r²SCAN+D3(BJ) gives ordered Cd$_{0.5}$Zn$_{0.5}$S$_{0.875}$Se$_{0.125}$ in P3m1 a directional harmonic mean hole mass ⟨1/m$_h$*⟩⁻¹ of 0.470 m_e.
GGA-PBEsol predicts that Na4MoWO8 in F-43m has a directional harmonic mean hole mass ⟨1/m$_h$*⟩⁻¹ of 5.065 m_e.
GGA-PBE gives Cu$_2$O$_2$Pb in C2/c (remark: doubtful) a directional harmonic mean hole mass ⟨1/m$_h$*⟩⁻¹ of 1.471 m_e.
r²SCAN predicts that InScAsCl in R3m has a directional harmonic mean hole mass ⟨1/m$_h$*⟩⁻¹ of 1.219 m_e.
GGA-PBEsol predicts that ordered Hf$_{0.25}$Zr$_{0.75}$O$_2$ in Pmm2 (under biaxial strain of +0.8% in the (100) plane) (remark: doubtful) has a directional harmonic mean hole mass ⟨1/m$_h$*⟩⁻¹ of 1.203 m_e.
r²SCAN gives β-quartz germanium(IV) oxide (remark: doubtful) a directional harmonic mean hole mass ⟨1/m$_h$*⟩⁻¹ of 3.521 m_e.
LDA predicts that AsO$_8$PPb$_3$ in R3m (remark: doubtful) has a directional harmonic mean hole mass ⟨1/m$_h$*⟩⁻¹ of 1.597 m_e.
GGA-PBEsol predicts that AlIn$_3$N$_7$Sc$_3$ in Cm has a directional harmonic mean hole mass ⟨1/m$_h$*⟩⁻¹ of 0.725 m_e.